Calculated properties

harmonic transition-state theory on optB88-vdW//rev-vdW-DF2 predicts that the reaction HF* + O* → OH* + F* on Ir(111) (remark: the same calculation in rev-vdW-DF2 missed its lab check on barriers) has a log10(kf/s⁻¹) at 200 °C, per site at unit coverages of 9.4, a log10(kf/s⁻¹) at 300 °C, per site at unit coverages of 9.8 and a log10(kf/s⁻¹) at 400 °C, per site at unit coverages of 9.9.

harmonic transition-state theory on optB88-vdW//rev-vdW-DF2 predicts that the reaction C6H6* → CHCHCHCHCHCH* on Co(0001) (remark: the same calculation in rev-vdW-DF2 missed its lab check on barriers) has a log₁₀ of the forward rate constant kf (s⁻¹) at 200 °C of 2.4, a log₁₀ of the forward rate constant kf (s⁻¹) at 300 °C of 4.1, a log₁₀ of the forward rate constant kf (s⁻¹) at 400 °C of 5.3, a log10 kb(300 °C) in s⁻¹, backward reaction of 9.8 and a log10 of the reactive uptake coefficient per gas-surface collision at T = 300 °C of -0.1.

harmonic transition-state theory on RPBE//rev-vdW-DF2 gives HCl* + O* → OH* + Cl* on an Si-terminated NiSi2(111) slab (remark: the path may rise further; only an estimate, as no saddle converged) a log10(kf/s⁻¹) at 200 °C, per site at unit coverages of 10.3, a log10(kf/s⁻¹) at 300 °C, per site at unit coverages of 10.7, a log10(kf/s⁻¹) at 400 °C, per site at unit coverages of 10.9 and a base-10 logarithm of the per-site reverse rate constant in s⁻¹ at 300 °C and unit coverages of -4.7.

harmonic transition-state theory on optB88-vdW//rev-vdW-DF2 predicts that the reaction CHC* → CH* + C* on Al/Sc-terminated Al3Sc(111) precovered with 13.8 Al per nm² (supercell area of 1.16 nm²) (remark: the same calculation in rev-vdW-DF2 missed its lab check on clean surfaces' barriers; the barrier may be too high, as the path starts above the reactants' lowest state) has a log₁₀ of the forward rate constant kf (s⁻¹) at 200 °C of 4.2, a log₁₀ of the forward rate constant kf (s⁻¹) at 300 °C of 5.8, a log₁₀ of the forward rate constant kf (s⁻¹) at 400 °C of 7.0 and a base-10 logarithm of the per-site reverse rate constant in s⁻¹ at 300 °C and unit coverages of -3.7.